When Lu on Hf's site in HfO2 (Pca21) (charge +1, spin 1, about C1 symmetry, nucleus: Lu with 7 O at 2.13 to 2.39 Å, part of the defect, 2.35 Å from the atom with the most spin) is calculated with hybrid DFT (HSE06) (remark: a lower, rearranged state exists; the electron may be partly the host's own; the isotropic part lacks core polarization), the principal ¹⁷⁵Lu hyperfine value (smallest in size) is 0.91 MHz, the principal ¹⁷⁵Lu hyperfine value (middle in size) is -8.39 MHz and the principal ¹⁷⁵Lu hyperfine value (largest in size) is -12.4 MHz.